First-principles data

1. MgBeSnPbP4 (No. 39): PET-OMAD-S+D3(BJ) (machine-learned potential) bulk modulus B0 64 GPa
2. Sc3SnC2 (P63/mmc): DFT-PBEsol bulk modulus B0 101 GPa
3. Hf3Sc2In3 (Immm): MACE-MPA-0 (machine-learned potential) bulk modulus B0 91 GPa
4. TaC (P63/mmc), started as NiAs type: DFT-PBEsol bulk modulus B0 316 GPa [experiment: TaC (Fm-3m): bulk modulus = 330 GPa (298 K, isothermal)]
5. half-Heusler ZrPdPb (F-43m): DFT-PBEsol bulk modulus B0 122 GPa
6. HfFeAuSi2 (I-4m2): DFT-r2SCAN bulk modulus B0 186 GPa
7. Sc3Ni2Hg (No. 123): DFT-r2SCAN bulk modulus B0 104 GPa
8. TiNbSi2As2 (P4mm): DFT-PBEsol bulk modulus B0 152 GPa
9. Co2Pt2Ni3Al7 (No. 123), at the lattice parameters of Ir2Pt2Ni3Al7: DFT-r2SCAN bulk modulus B0 151 GPa
10. CuAgSb2O4 (No. 1): MACE-MPA-0 (machine-learned potential) bulk modulus B0 48 GPa
11. Li3NbO8 (I-42m): DFT-PBEsol bulk modulus B0 54 GPa
12. HfGeSi4N8 (No. 6): MACE-MPA-0 (machine-learned potential) bulk modulus B0 192 GPa
13. V4WC4O (No. 166): DFT-PBEsol bulk modulus B0 306 GPa
14. MnPdNiGa (I-4m2): PET-OMat-S (machine-learned potential) bulk modulus B0 136 GPa
15. AlB4N5 (I-4): DFT-r2SCAN bulk modulus B0 338 GPa
16. V5Ru (No. 123): SevenNet-0 (machine-learned potential) bulk modulus B0 201 GPa